1. tetragonal Pt2CoGa(111) surface in I4/mmm: r2SCAN meta-GGA surface energy 1.81 J/m2
2. rhombohedral Mg5TeSe4(01-12) surface in R3m: r2SCAN+rVV10 surface energy 0.69 J/m2
3. Fe4AlB4 in Immm, (101) surface: r2SCAN meta-GGA surface energy 2.24 J/m2
4. orthorhombic Ti3BO(100) surface in Pnma: r2SCAN meta-GGA surface energy 2.51 J/m2
5. RaNbO3 in P63/mmc, (10-12) surface: r2SCAN+rVV10 surface energy 1.41 J/m2
6. rhombohedral HgCdTe2(11-20) surface in R3m: r2SCAN+rVV10 surface energy 0.31 J/m2
7. trigonal Fe2Rh3Al(0001) surface in P-3m1: r2SCAN meta-GGA surface energy 2.29 J/m2
8. tetragonal NaGaSe2(100) surface in I4/mcm: r2SCAN meta-GGA surface energy 0.21 J/m2
9. cubic NiRh3(100) surface in Pm-3m: r2SCAN meta-GGA surface energy 2.55 J/m2
10. cubic YPt4Zn(331) surface in F-43m: DFT (PBEsol) surface energy 1.72 J/m2
11. CrRu11AlGe11 in P3, (11-20) surface: r2SCAN meta-GGA surface energy 1.84 J/m2
12. monoclinic BaSrIr(10-2) surface in P2_1/m: r2SCAN+rVV10 surface energy 0.43 J/m2
13. Co7AlO12 in R-3, (0001) surface, no spin: r2SCAN meta-GGA surface energy 2.15 J/m2
14. Lu3Zr2Bi3 in P63/mcm, (11-22) surface: r2SCAN+rVV10 surface energy 1.30 J/m2
15. tetragonal Mg5Te4S(118) surface in I-4m2: r2SCAN+rVV10 surface energy 0.55 J/m2
16. tetragonal Cd2GeTe4(100) surface in I-4: r2SCAN meta-GGA surface energy 0.31 J/m2
17. tetragonal HfZrFe4Si2(110) surface in P4/mmm, no spin: r2SCAN meta-GGA (remark: may be polar) surface energy 2.82 J/m2
18. orthorhombic As2Se2S(301) surface in Pnma: r2SCAN+D4 surface energy 0.19 J/m2
19. Ti2ReBe in P4/mmm, (110) surface: r2SCAN meta-GGA surface energy 2.66 J/m2
20. orthorhombic TiMnCo(100) surface in Imma: r2SCAN meta-GGA surface energy 2.42 J/m2
21. orthorhombic CaZnGeO4(120) surface in Pnma: r2SCAN meta-GGA surface energy 1.02 J/m2
22. rhombohedral Na2Ba3Ca5B6N12(01-12) surface in R-3m: r2SCAN meta-GGA surface energy 0.86 J/m2
23. cubic Mg3CTe(100) surface in Pm-3m: r2SCAN+rVV10 surface energy 0.86 J/m2
24. TaRu7 in P-6m2, (20-21) surface: r2SCAN meta-GGA surface energy 2.96 J/m2